Simulation summary

Calculations on a K dopant on a Si site (KSi) in tetragonal MoSi2 (I4/mmm) (rich limits set by the pure elements or spontaneous vacancies, ignoring other compounds) with r2SCAN (remark: not checked against measurements; may not be converged with the cell's size) yield a dissolution energy of K from bulk K (Mo-rich) of 5.87 eV and a dissolution energy of K from bulk K (Si-rich) of 6.57 eV.
Calculations on an extra Be atom in organosilicate glass (SiCOH), CH2 bridge fraction 25% (charge +2, Fermi level at mid-gap, mean over cells' lowest sites) with HSE06 on r²SCAN geometries (remark: not checked against measurements; the glass is a bond-switching model) yield a dissolution energy with respect to a free Be atom of -1.91 eV.